DFT results

KYTe2 in R-3m, (10-17) surface by r2SCAN => E_surf 0.35 J/m²
MgPo (01-15) in R-3m, #166 by r2SCAN+rVV10 (remark: perhaps lowered by a distortion) => E_surf 0.62 J/m²
Ba2HfTe4 in Pbam, (201) surface by r2SCAN+rVV10 => E_surf 0.37 J/m²
BiTeBr in P3m1, (01-13) surface by r2SCAN+rVV10 (remark: may be polar) => E_surf 0.37 J/m²
X1-La2SiO5 (0 1 1) by r2SCAN => E_surf 0.94 J/m²
Ir3Co2Fe3 (1 0 3) in P4mm, #99 by r2SCAN => E_surf 2.50 J/m²
YLi3As2 (01-12) in P-3m1, #164 by r2SCAN => E_surf 0.77 J/m²
Ta3Sr2NaO9 (01-12) in P-3c1, #165 by r2SCAN => E_surf 1.29 J/m²